Computed values

[HSE] CaNi4Ge6 (I-42m), (100) surface, 9.4 Å film: mean density of states in a window of roughly ±0.2 eV centred on E_F = 0.356 states/eV per atom
[r²SCAN] stannite CdCu2S4Sn (I-42m), Hg at the Cd position, 1 of 4 replaced: ΔE_sub = 1.14 eV
[rMS-RPBEl] keithconnite (Pd20Te7), Cl at the Te position (12-fold site), 1 of 14 replaced: mean density of states in a window of roughly ±0.4 eV centred on E_F = 0.469 states/eV per atom
[r2SCAN+rVV10] Cl6Mg2Mn, neutral vacancy on the Cl sublattice (next to 1 Mg and 2 Mn) in a sheet, supercell size: 27 atoms (remark: doubtful): ionization potential (IP) = 4.97 eV
[GGA-PBEsol] Al8NP7 (P-4m2): calculated width of the largest electronic gap close to E_F = 0.750 eV, calculated occupied-unoccupied gap = 0.750 eV
[r²SCAN] CuIrS2 (P21/m): lattice constant a = 6.199 angstrom, lattice constant b = 3.582 angstrom, c-axis lattice parameter = 6.909 angstrom
[GGA-PBEsol] AsFrZn (P-6m2) (remark: doubtful: the gap is so narrow that the bands may be crossed or inverted): calculated E_gap = 0.04 eV
[r²SCAN] CdSnAsSb (R3m), (11-20) surface, 4.4 Å film: mean nearest-neighbour distance = 2.606 angstrom, vertical distance between the film's topmost and bottommost nuclei = 2.950 angstrom, shortest interatomic distance = 2.534 angstrom
[r2SCAN+D3(BJ)] MoS7SeTa3 (R3m), neutral antisite Se on the Ta sublattice (site 3 of 3), supercell size: 36 atoms: average nearest-neighbor outward relaxation at the defect site = 0.164 angstrom, maximum displacement of a host atom from its unrelaxed position = 0.204 angstrom
[PET-OMat-S (machine-learned potential)] As2In2Mg (P63/mmc): elastic tensor component C44 = 14.66 GPa, Poisson's ratio (Hill) = 0.308, isotropic aggregate V_P = 3.727 km s⁻¹, transverse elastic wave velocity in the polycrystal = 1.965 km s⁻¹, Debye temperature (elastic) = 221.8 K
[r²SCAN] Al3Co2Fe (P4/mmm), (101) slab, 5.4 Å slab: WF = 4.17 eV
[r²SCAN] Mg3MnN3 (P3), neutral antisite Mn on the Mg sublattice, 42-atom cell, chemical potentials of the pure elements (remark: doubtful: it includes the strain energy of another functional's geometry): defect formation enthalpy ΔH_f = 0.79 eV
[HSE] AuNb2, slab model of the (100) surface, ~8 Å thick, outermost Nb replaced by Zr: calculated E_gap = 0.00 eV
[HSE12s] Hf5In2 (C2/m): calculated E_gap = 0.00 eV
[r²SCAN] Al2B3GaN6 (P31m), neutral vacancy on the B sublattice, supercell size: 36 atoms: average nearest-neighbor outward relaxation at the defect site = 0.093 angstrom, maximum displacement of a host atom from its unrelaxed position = 0.388 angstrom
[r²SCAN] AgAl6NiTi4 (Imm2), neutral antisite Ag on the Ti sublattice (next to 8 Al, 2 Ni and 2 Ti), 24-atom cell, chemical potentials of the pure elements: defect formation enthalpy ΔH_f = 1.89 eV